{"formula": "P-doped 4H-SiC (P6₃mc, 1.3×10²¹ cm⁻³, 2.78% of Si sites substituted)", "case": "neutral impurity under periodic boundary conditions, cubic-like (k) site surrounded by 4 C, site-symmetry group 3m, cell held at the undoped r2SCAN lattice, without spin-orbit coupling", "xc": "TASK on r2SCAN geometries", "remark": "the same calculation in HSE06 missed its lab check; another form is close in energy, and other methods may prefer it", "optical effective mass of the electrons [m_e]": 0.435, "unscreened plasma energy [eV]": 2.06}
{"formula": "TiSi2", "sg": "Cmcm", "case": "Ti self-interstitial (Ti_i)", "xc": "r2SCAN + transition-state theory with r2SCAN vibrations", "remark": "this method missed its lab check on diffusion in compounds; its lowest form is Ti on Si's site plus Si interstitial; a lower path may exist; uses lower magnetic states in which it wasn't relaxed", "log10 of the defect's own diffusion coefficient in cm²/s at 300 °C (along c)": -13.0}